DFT results

At the r²SCAN level, Ru on the Al sublattice at the Σ5 (310)[001] symmetric tilt GB of Cu3Au-type Al3Sc (X_Al substitutional at the GB, distance to GB plane 0.4 Å, one X atom per 1.06 nm²) (remark: not checked against measurements) shows a segregation energy from a substitutional site in bulk Al3Sc (negative if bound) of -0.61 eV.